First-principles data

[HSE06+D3(BJ)] Hg₂AsF (R3m), under an applied pressure of 10 GPa: calculated E_g = 0.00 eV
[HSE06@PBE] Ta2O5 (Pmm2): calculated E_g = 3.85 eV; vs expt.: Ta2O5 (phase not stated): band gap 4.2 eV (300 K)
[TPSS] Al₄Zr₂C₅ (R3̄m), -0.75% (0001) biaxial strain: calculated E_g = 0.00 eV
[HSE06@PBE] W₃MoS₄Se₄ (Pmm2), under an applied pressure of 0.5 GPa: calculated E_g = 1.22 eV
[PBE] PbGeSSe (P4/mmm), on the lattice of PbSnSSe: calculated E_g = 0.00 eV
[HSE06@PBE] chalcopyrite CdGeAs2 (I-42d): calculated E_g = 0.25 eV; vs expt.: band gap 0.53 eV
[PW91] Mg₂ScPO₂ (I4/mmm), under an applied pressure of 4 GPa: calculated E_g = 0.00 eV
[RPBE] W₂MoS₄Se₂, sheet, in-plane ε_xx = ε_yy = +2%: calculated E_g = 1.43 eV
[HSE06@PBE] In3Se2S, sheet, +1% biaxial strain in its plane: calculated E_g = 2.11 eV
[SCAN] Ru9Pt (P-6m2), at 3 GPa: calculated E_g = 0.00 eV
[LDA] GaPbO2 (P63/mmc): calculated E_g = 0.00 eV
[PBE] CoNbS₄, sheet, uniaxial strain ε_xx = +0.5%, x ∥ shortest lattice vector: calculated E_g = 0.00 eV
[PBE] ScInSi₂O₇ (C2), shear strain of +1.5% between the [010] and [001] directions: calculated E_g = 3.65 eV
[r2SCAN] SrBaZr2O6 (P4/mmm), -0.75% uniaxial strain along [100]: calculated E_g = 3.77 eV
[PBE] cubic barium titanium oxide: calculated E_g = 1.74 eV; vs expt.: band gap 3.41 eV (thermal gap from high-temperature equilibrium conductivity (above 600 C), conductivity minimum vs PO2)
[PBE+D3(BJ)] W₄S₅Se₃ (Cm): calculated E_g = 0.84 eV